Computed values

| Crystal | Space group | Case | Functional | Remark | Result |
|---|---|---|---|---|---|
| hambergite (Be2(BO3)(OH)) | - | - | r2SCAN | - | phonon free energy Fph(50 K) 146 meV atom⁻¹; phonon free energy Fph(100 K) 146 meV atom⁻¹; phonon free energy Fph(200 K) 143 meV atom⁻¹; phonon free energy Fph(298 K) 136 meV atom⁻¹; phonon free energy Fph(600 K) 91 meV atom⁻¹; phonon free energy Fph(1000 K) -14 meV atom⁻¹ |
| BaZnAsF | P4/nmm | at a temperature of 300 K | r2SCAN | - | lattice thermal conductivity κL 4.1 W/mK; phonon thermal conductivity of the isotopically pure crystal 4.1 W/mK; κph with boundary scattering for 100 nm grains 2.9 W/mK; thermal diffusivity due to phonons 2.2 mm²/s; CV 1.84 MJ/(m³ K); specific-heat-weighted anharmonic phonon linewidth in percent of frequency 2.3 |
| Hg2SnSiP4 | I-4 | - | HSE06 | - | high-frequency relative permittivity 11.7; index of refraction 3.42; optical birefringence 0.036; reflectance in the transparent region below the gap 0.299; electronic polarisability 34.6 Å³ per formula unit |
| Nd3MnGaS7 | P6_3 | at a temperature of 600 K | r2SCAN | - | phonon frequency below which 50% of the heat is carried for a grain size of 100 nm 38 1/cm; phonon frequency below which 90% of the heat is carried for a grain size of 100 nm 98 1/cm |
| BaNb2O6 | Pmma | - | HSE06 | - | high-frequency relative permittivity 4.84; index of refraction 2.20; optical birefringence 0.268; reflectance in the transparent region below the gap 0.141; electronic polarisability 17.0 Å³ per formula unit |
| LiBiO2 | Ibam | - | HSE06 | - | high-frequency relative permittivity 4.75; index of refraction 2.18; optical birefringence 0.349; reflectance in the transparent region below the gap 0.138; electronic polarisability 7.43 Å³ per formula unit |
| Cs2Cu3ZrF12 | R-3m | - | r2SCAN | has imaginary modes | minimum phonon frequency (negative if imaginary) -26 1/cm; frequency of the highest phonon mode 605 1/cm; highest zone-centre LO frequency 602 1/cm |
| Cs3B6H12Se4Br | P6_3mc | - | r2SCAN | - | rms vibrational amplitude of cesium in the c direction at 298 K 0.164 Å; Cs RMS displacement ⊥ c at 298 K 0.186 Å; rms vibrational amplitude of boron in the c direction at 298 K 0.157 Å; B RMS displacement ⊥ c at 298 K 0.162 Å; rms vibrational amplitude of hydrogen in the c direction at 298 K 0.222 Å; H RMS displacement ⊥ c at 298 K 0.226 Å |
| ZnMnO2 | I-42d | - | r2SCAN+U and HSE06 | - | high-frequency relative permittivity 3.93; ionic part of the relative permittivity 4.52; index of refraction 1.98; optical birefringence 0.003; reflectance in the transparent region below the gap 0.108; electronic polarisability 5.90 Å³ per formula unit |
| Sm3CuSiS7 | P6_3 | - | r2SCAN | - | rms vibrational amplitude of samarium in the c direction at 298 K 0.087 Å; Sm RMS displacement ⊥ c at 298 K 0.081 Å; rms vibrational amplitude of copper in the c direction at 298 K 0.128 Å; Cu RMS displacement ⊥ c at 298 K 0.089 Å; rms vibrational amplitude of silicon in the c direction at 298 K 0.073 Å; Si RMS displacement ⊥ c at 298 K 0.082 Å |
| Cd2TeSe | I-42d | - | r2SCAN+rVV10 and r2SCAN | - | Fröhlich coupling constant α for electrons 0.325; electron polaron stabilization energy 7.5 meV; electron polaron effective mass 0.094 m_e; dimensionless Fröhlich hole–phonon coupling constant 0.754; hole-polaron binding energy Eb 17 meV; average LO phonon energy 23 meV |
| Pd7P3 | R-3 | - | PBEsol | - | r.m.s. band velocity at the Fermi level 0.37 ×10⁶ m/s; electron–phonon coupling-weighted log-average phonon energy ħω_log 9.8 meV; λ-weighted rms phonon frequency √⟨ω²⟩ 16 meV; product λ⟨ω²⟩ of electron-phonon coupling strength and mean-square phonon energy 130 meV²; phonon energy at which the cumulative electron-phonon coupling λ(ω) reaches half its total 9.1 meV; ħω_max 52 meV |
| trinickel diborate (Ni3(BO3)2) | Pnnm | at a temperature of 600 K | r2SCAN+U | - | lattice thermal conductivity κL 5.8 W/mK; phonon thermal conductivity of the isotopically pure crystal 5.9 W/mK; κph with boundary scattering for 100 nm grains 4.3 W/mK; thermal diffusivity due to phonons 1.5 mm²/s; CV 3.90 MJ/(m³ K); specific-heat-weighted anharmonic phonon linewidth in percent of frequency 3.1 |
| RhBO3 | R-3c | - | r2SCAN+SOC | The undoped crystal's own electrons and holes change the coefficient by 10 μV/K or more up to 10¹⁸ per cm³ at 900 K, and the second set's often at heavier doping and lower temperature too. Those values hang on the gap, and on giving electrons and holes the same relaxation time. r2SCAN usually makes a gap too narrow. HSE06 gives these bands a gap of 3.13 eV | Seebeck tensor component Saa at 900 K without doping -445 uV/K; undoped c-axis Seebeck coefficient at 900 K -366 uV/K |
| zeta-vanadia | - | - | r2SCAN+SOC | The holes are so heavy that they may hop rather than move in bands, which the calculation assumes | intrinsic conductivity per unit relaxation time (σ/τ) at T = 900 K 0.00017 ×10¹⁸ per Ω m s |
| SrNbO3 | Pnma | - | r2SCAN | - | avg. on-site spring constant k of Sr 72 N/m; avg. on-site spring constant k of Nb 417 N/m; avg. on-site spring constant k of O 176 N/m |